Calculated properties

r²SCAN predicts that an O atom (bonded to 3 In; to 3 In and 1 Zn without the defect; 1.63 Å from the defect) at interstitial H (charge -1; as a hydroxyl; nearest metals Zn at 2.5 Å, In at 2.6 Å, In at 2.8 Å, In at 2.9 Å and In at 2.9 Å) in amorphous indium zinc oxide with an atomic In:Zn ratio of 5:1 (remark: such values missed their lab check; a learned potential made the glass; it may ionize in a larger cell; metals trap two of the electrons, and in HSE06 such forms are almost never as stable as charge +1; includes a lasting rearrangement of the glass) has a ¹⁷O quadrupole coupling constant (C_Q) of 4.44 MHz and an EFG tensor asymmetry of 0.35.